Simulation summary

crystal, symmetry, system, functional, remark, isotropic ³¹P hyperfine coupling constant [MHz], ³¹P dipolar HFC A_dip (A∥ = A_iso + 2A_dip) [MHz]
zinc-blende indium monophosphide, "F-43m, cubic", "complex of a missing P atom and a substitutional S impurity at the P site, charge +1, spin 1/2, about C1 symmetry, nucleus: P with 4 In at 2.54 to 2.56 Å, 2.56 Å from the atom with the most spin", PBEsol on HSE06 geometries, this charge is never the stable one; the isotropic part lacks core polarization; in a test radical the isotropic part was over 25% off the all-electron value, 123, 21.8
zinc-blende GaP, F-43m, "Pt on Ga's site, charge -2, spin 1/2, about Cs symmetry, nucleus: P with 4 Ga at 2.35 to 2.38 Å, 5.87 Å from the atom with the most spin, mean of 4 alike", DD-PBE0 on HSE06 geometries, the isotropic part lacks core polarization, 50.6, 8.17